Crystal & Case & Theory & Remark & Change in vacuum level difference upon doping (initially higher-E$_{vac}$ face minus initially lower-E$_{vac}$ face) [eV] \\
\hline
slab model of the orthorhombic Pca21 HfO$_{2}$ (010) surface (free-standing, 6 cation layers) & P ∥ c, bare 2×1 slab cell, 2 Gd-for-Hf substitution(s) and 1 O vacancy per 53 Å², dopants mid-film & r2SCAN on r2SCAN+rVV10 geometries & not checked against measurements; includes the doped film's leaving its phase; its sign can depend on which middle layer the dopants took & -0.36 \\
a free-standing (101) film of 6 cation layers cut from tetragonal (P42/nmc) Hf0.5Zr0.5O2 & indexed on a 3.6 × 3.6 × 5.2 Å cell, Hf and Zr in alternate planes, with 2 H2O taken up on each face, doped with 1 La for Hf and 1 interstitial H per 45 Å² cell, dopants in the middle layers & r2SCAN+rVV10 & not checked against measurements; sensitive to the arrangement of H; its sign can depend on which middle layer the dopants took & 0.71 \\